DFT results

near-interfacial V_O in an amorphous HfO$_{2}$/Al$_{2}$O$_{3}$ bilayer, both layers amorphous, 0.9 Å deep in a-HfO$_{2}$, measured from interface 1 by HISS (remark: one site in one model; shallow levels aren't counted; the defect moves or rebonds away from this site; a lower structure may be missing) -> stable defect charge at E$_{F}$ − E$_{V}$ = 0, with E$_{V}$ that of a-HfO$_{2}$ 2 e, defect charge state with the Fermi level at the conduction band edge of amorphous HfO$_{2}$ 0.00 e